1. ordered GaP₀.₆As₀.₄ [R3m]: HSE computed smallest direct gap 2.058 eV; vs experiment: GaP0.6As0.4 (alloy, F-43m): smallest direct gap = 2.16 eV (polycrystal, 1e+17 carriers per cm³, 300 K, electroreflectance)